Crystal	Symmetry	Functional	Result
rhombohedral Ag₂Ba₂Te₃	R3̄m	r2SCAN+rVV10	conduction-band density of states effective mass 1.25 m_0; minimum directional electron effective mass 0.46 m_0; maximum directional electron effective mass 0.80 m_0; energy separation to the next conduction band at the CBM 0.74 eV; density of states effective mass of holes m_dh 0.98 m_0; effective hole mass m_h* along the direction of smallest mass 0.48 m_0
trigonal Ba₂Cd₃MnSb₄	P3m1	r2SCAN+rVV10	conduction-band density of states effective mass 0.34 m_0; minimum directional electron effective mass 0.09 m_0; energy separation to the next conduction band at the CBM 0.35 eV; density of states effective mass of holes m_dh 0.38 m_0; effective hole mass m_h* along the direction of smallest mass 0.22 m_0; maximum eigenvalue of the hole effective-mass tensor 0.61 m_0
monoclinic AlGaGeO₅	Cc	r2SCAN meta-GGA	conduction-band density of states effective mass 0.33 m_0; minimum directional electron effective mass 0.32 m_0; maximum directional electron effective mass 0.36 m_0; energy separation to the next conduction band at the CBM 2.75 eV; density of states effective mass of holes m_dh 5.70 m_0; effective hole mass m_h* along the direction of smallest mass 1.23 m_0
monoclinic HfS₂Se	Pm	r2SCAN+D4	conduction-band density of states effective mass 1.52 m_0; closest approach in energy of the next band to the lowest conduction band in the vicinity of the CBM 0.20 eV; minimum directional electron effective mass 0.14 m_0; maximum directional electron effective mass 15.72 m_0; energy separation to the next conduction band at the CBM 0.26 eV; density of states effective mass of holes m_dh 2.24 m_0
hexagonal MoSe₄W	P6̄m2	r2SCAN meta-GGA	conduction-band density of states effective mass 2.08 m_0; minimum directional electron effective mass 0.55 m_0; energy separation to the next conduction band at the CBM 0.33 eV; density of states effective mass of holes m_dh 1.86 m_0; effective hole mass m_h* along the direction of smallest mass 0.49 m_0; maximum eigenvalue of the hole effective-mass tensor 20.44 m_0
trigonal selenium disulphide	P3̄m1	r2SCAN+D4	conduction-band density of states effective mass 0.20 m_0; closest approach in energy of the next band to the lowest conduction band in the vicinity of the CBM 0.62 eV; minimum directional electron effective mass 0.13 m_0; maximum directional electron effective mass 0.62 m_0; energy separation to the next conduction band at the CBM 0.72 eV; density of states effective mass of holes m_dh 4.57 m_0
cubic trisodium thioantimonite	P2₁3	r2SCAN meta-GGA	conduction-band density of states effective mass 4.91 m_0; minimum directional electron effective mass 1.18 m_0; maximum directional electron effective mass 1.18 m_0; energy separation to the next conduction band at the CBM 0.00 eV; density of states effective mass of holes m_dh 17.01 m_0; effective hole mass m_h* along the direction of smallest mass 6.45 m_0
Ba3Pb5S8	R3m	r2SCAN+rVV10	conduction-band density of states effective mass 0.35 m_0; minimum directional electron effective mass 0.37 m_0; maximum directional electron effective mass 0.39 m_0; energy separation to the next conduction band at the CBM 0.17 eV; density of states effective mass of holes m_dh 0.25 m_0; effective hole mass m_h* along the direction of smallest mass 0.26 m_0
orthorhombic Ca₂MgSi₂Sr	Pmc2₁	r2SCAN+rVV10	conduction-band density of states effective mass 1.16 m_0; minimum directional electron effective mass 0.36 m_0; maximum directional electron effective mass 1.14 m_0; energy separation to the next conduction band at the CBM 0.57 eV; density of states effective mass of holes m_dh 0.70 m_0; effective hole mass m_h* along the direction of smallest mass 0.20 m_0
monoclinic ClCuSeTe	P2₁/c	r2SCAN+rVV10	conduction-band density of states effective mass 1.51 m_0; minimum directional electron effective mass 0.72 m_0; maximum directional electron effective mass 5.22 m_0; energy separation to the next conduction band at the CBM 0.51 eV; density of states effective mass of holes m_dh 3.84 m_0; effective hole mass m_h* along the direction of smallest mass 1.66 m_0
orthorhombic Cl₂InTl	Pmmn	r2SCAN+rVV10	conduction-band density of states effective mass 0.66 m_0; minimum directional electron effective mass 0.32 m_0; maximum directional electron effective mass 0.43 m_0; energy separation to the next conduction band at the CBM 0.50 eV; density of states effective mass of holes m_dh 0.93 m_0; effective hole mass m_h* along the direction of smallest mass 0.26 m_0
SrSnO3	Imma	r2SCAN meta-GGA	conduction-band density of states effective mass 0.34 m_0; minimum directional electron effective mass 0.30 m_0; maximum directional electron effective mass 0.37 m_0; energy separation to the next conduction band at the CBM 3.85 eV; density of states effective mass of holes m_dh 4.75 m_0; effective hole mass m_h* along the direction of smallest mass 1.30 m_0